V_O–N complex near the a-Al2O3/a-InGaZnO4 interface (distance from interface 2 into the amorphous Al2O3: 1.4 Å) was studied in HISS (remark: one site in one model; the glass itself may hold the carrier; the same calculation in HSE06 missed its lab check), where its E(0/-1) − EV, with EV of amorphous InGaZnO4 equals 2.90 eV. Within hybrid DFT (HSE06), interstitial H near the interface of amorphous SiO2 on amorphous InGaZnO4 (model 2) (1.5 Å into the amorphous SiO2 from interface 1, bonded to 1 O at charge +1, bonded to 1 O at charge -1) (remark: one site in one model; one charge is only metastable; includes a wider rearrangement of the stack; the H stays a proton, with its electrons on the stack's own atoms; this method missed its lab check) is found to have an E(0/-1) − EV, with EV of amorphous InGaZnO4 of 2.64 eV, an Ec − E(0/-1), amorphous InGaZnO4 of -0.02 eV, an E(0/-1) − EV, with EV of amorphous SiO2 of 4.03 eV and an Ec − E(0/-1), amorphous SiO2 of 3.44 eV.